Simulation summary

pyrochlore La2Ce2O7 was studied in HSE06, where its heat of formation equals -3.49 eV atom⁻¹.